Simulation summary

At the rev-vdW-DF2 level, the elementary step c-(C(CH)CHCHCHCH)* → CHCHCHCHCCH* on the silicon-terminated PtSi(011) surface (cell with b < a < c) (remark: this method missed its lab check) shows an activation barrier relative to the adsorbed reactant of 1.75 eV.

According to RPBE//rev-vdW-DF2, the reaction cyclo[C(CH2CH3)(Si)CHCHCHCH]* → (EtCp)* + Si* on Si-terminated CoSi2(111) has an activation barrier relative to the adsorbed reactant of 0.97 eV.

At the rev-vdW-DF2 level, the reaction SiHF2* → SiHF* + F* on Ru/Si-terminated CsCl-type RuSi(110) (remark: this method missed its lab check) shows an activation barrier relative to the adsorbed reactant of 1.28 eV.

At the rev-vdW-DF2 level, the reaction Mo((CH3)3CN)2(N(CH3)2)* → Mo((CH3)3CN)(N(CH3)2)* + (CH3)3CN* on Mo(111) (remark: this method missed its lab check) shows an activation barrier relative to the adsorbed reactant of 0.32 eV.

According to optB88-vdW//rev-vdW-DF2, the reaction SiHBr2* → SiHBr* + Br* on Si-terminated ZrSi2(021) (axes c < a < b) (remark: the same calculation in rev-vdW-DF2 missed its lab check) has an activation barrier relative to the adsorbed reactant of 0.57 eV.

According to rev-vdW-DF2, the surface reaction CH3C(CH2)NC(CH3)NC(CH2)CH2_ads → CH3C(CH)NC(CH3)NC(CH2)CH2_ads + H_ads on single-crystal Cu(111) (remark: this method missed its lab check) has an activation barrier relative to the adsorbed reactant of 1.13 eV.

At the RPBE//rev-vdW-DF2 level, the decomposition of chemisorbed or physisorbed Ti(NH2)Br4 to surface-bound Ti(NH)Br4 and H on N/Ti-terminated TiN(100) shows an activation barrier relative to the adsorbed reactant of 1.35 eV.

According to optB88-vdW//rev-vdW-DF2, AlH(CH3)F(a) → AlHF(a) + CH3(a), IrAl(110), Al/Ir termination (remark: the same calculation in rev-vdW-DF2 missed its lab check; a bond is so stretched that an adsorbate may be little more than its pieces) has an activation barrier relative to the adsorbed reactant of 1.03 eV.

According to RPBE//rev-vdW-DF2, the reaction Ru(C2H5)(Cp)* → Ru(C2H5)* + (Cp)* on Ru(0001) has an activation barrier relative to the adsorbed reactant of 0.52 eV.

At the r2SCAN+rVV10//rev-vdW-DF2 level, the splitting of adsorbed SiBr4 into adsorbed SiBr3 and one bromine adatom on the silicon-terminated (210) face of TiSi (axis lengths b < c < a) (remark: the same calculation in rev-vdW-DF2 missed its lab check; the saddle is mainly another motion than the bond's breaking) shows an activation barrier relative to the adsorbed reactant of 0.20 eV and an ETS − E(gas-phase reactant) of -0.56 eV.

At the r2SCAN+rVV10//rev-vdW-DF2 level, SiFI_ads → SiI_ads + F_ads on silicon-terminated NiSi2(111) (remark: the same calculation in rev-vdW-DF2 missed its lab check; only an estimate, as no saddle converged) shows an activation barrier relative to the adsorbed reactant of 0.60 eV.

At the rev-vdW-DF2 level, SiHOC(CH3)(CHC(CH3)(O))(a) fragmentation to acac(a) + SiH(a) on (011)-oriented IrSi with a terminating layer of Si (axes chosen so that b < a < c) (acac: acetylacetonate) (remark: this method missed its lab check; a much lower path may exist) shows an activation barrier relative to the adsorbed reactant of 1.32 eV.

According to RPBE//rev-vdW-DF2, the surface reaction CH2N_ads → CH2_ads + N_ads on single-crystal Ni(111) has an activation barrier relative to the adsorbed reactant of 1.54 eV.

According to RPBE//rev-vdW-DF2, scission of Al(C2H5)2Cl* into Al(C2H5)2* and Cl* on γ-TiAl(110) terminated by Al (remark: a reactant or product has no intact minimum) has an activation barrier relative to the adsorbed reactant of 0.24 eV and an ETS − E(gas-phase reactant) of -0.21 eV.

At the optB88-vdW//rev-vdW-DF2 level, Al(CH2CHCH2)(CH3)(a) → Al(CH3)(a) + CH2CHCH2(a), RhAl(110), Al/Rh termination (remark: the same calculation in rev-vdW-DF2 missed its lab check) shows an activation barrier relative to the adsorbed reactant of 0.11 eV.

According to RPBE//rev-vdW-DF2, the reaction Ir(EtCp)(cod)* → Ir(cyclo[C(CHCH3)CHCHCHCH])(cod)* + H* on Ir(111) precovered with 1.2 (EtCp) per nm² (1.61 nm² cell, cod: 1,5-cyclooctadiene) (remark: the barrier may be too high, as the path starts above the reactants' lowest state; the reactant is unbound in this method, so this means little) has an activation barrier relative to the adsorbed reactant of 1.13 eV.

At the RPBE//rev-vdW-DF2 level, the surface reaction CH3CH2CH2CH3_ads → CH3CH2CH2CH2_ads + H_ads on single-crystal Rh(111) (remark: the reactant is unbound in this method, so this means little) shows an activation barrier relative to the adsorbed reactant of 0.84 eV.

At the RPBE//rev-vdW-DF2 level, CH3CH2CH2CH(ads) → CH3CH2CH2C(ads) + H(ads) on Si-terminated C54-phase TiSi2(111) shows an activation barrier relative to the adsorbed reactant of 0.56 eV.

At the optB88-vdW//rev-vdW-DF2 level, SiClN(CH3)2* dissociation to SiN(CH3)2* + Cl* over the hexagonal MoSi2(10-11) surface with Si termination (remark: the same calculation in rev-vdW-DF2 missed its lab check) shows an activation barrier relative to the adsorbed reactant of 0.56 eV.

According to optB88-vdW//rev-vdW-DF2, the decomposition of chemisorbed or physisorbed CH3CH2CH2CH3 to surface-bound CH3CH2CH2CH2 and H on Al/Sc-terminated Al3Sc(111) (remark: the same calculation in rev-vdW-DF2 missed its lab check) has an activation barrier relative to the adsorbed reactant of 1.34 eV and an ETS − E(gas-phase reactant) of 0.84 eV.

At the r2SCAN+rVV10//rev-vdW-DF2 level, CH3CH2CH3_ads → CH3CH2CH2_ads + H_ads on aluminum-terminated Al3Ta(110) (remark: the same calculation in rev-vdW-DF2 missed its lab check) shows an activation barrier relative to the adsorbed reactant of 1.70 eV and an ETS − E(gas-phase reactant) of 1.41 eV.

At the rev-vdW-DF2 level, the reaction SiCl* → Cl* + Si* on Sc/Si-terminated ScSi(010) (axes c < a < b) (remark: this method missed its lab check; a bond is so stretched that an adsorbate may be little more than its pieces) shows an activation barrier relative to the adsorbed reactant of 0.02 eV.

At the optB88-vdW//rev-vdW-DF2 level, the reaction NiI* → Ni* + I* on Ni/Si-terminated NiSi(111) (remark: the same calculation in rev-vdW-DF2 missed its lab check) shows an activation barrier relative to the adsorbed reactant of 0.43 eV.

At the r2SCAN+rVV10//rev-vdW-DF2 level, BH* → B* + H* on Co(0001) (remark: the same calculation in rev-vdW-DF2 missed its lab check) shows an activation barrier relative to the adsorbed reactant of 0.79 eV.